Within MACE-MPA-0 (machine-learned potential), MnAlTe (#216) (remark: not the ground state) is found to have a lowest optical phonon frequency at Γ (imaginary shown as negative) of 42.30 cm-1.
diamond cubic Sn (biaxial ε<sub>∥</sub> = +3%, (001) plane) was studied in DFT (PBEsol), where its lowest optical phonon frequency at Γ (imaginary shown as negative) equals 174.1 cm-1, its orientation-averaged phonon thermal conductivity at 300 K equals 16.78 W/(m K), its lattice thermal conductivity perpendicular to the c axis at 300 K equals 17.82 W/(m K), its c-axis κ<sub>lat</sub> at 300 K equals 14.69 W/(m K) and its directionally averaged lattice thermal conductivity at 300 K without isotope scattering equals 17.55 W/(m K). As measured, unstrained Sn (β (white tin), I41/amd) has a thermal conductivity of 65 W/(m K) (293 K) and a thermal conductivity of 0.527 W/(cm K) (single crystal, along c, 273.2 K). As measured, unstrained Sn (β, I41/amd) has a thermal conductivity of 74 W/(m K) (single crystal, in the basal plane, 298 K).